Calculated properties

Crystal & System & Method & Remark & Oxygen 1s core-level binding energy minus its mean value in the film without defects [eV] \\
\hline
amorphous InGaZnO4 of low density (5.53 g/cm³) & O atom (neighbours Ga at 1.83 Å (which has 5 O), In at 2.11 Å (6 O), In at 2.13 Å (5 O)), defect-free, quenched sample 2 & r2SCAN ΔSCF & not checked against measurements; a learned potential made the glass & -0.50 \\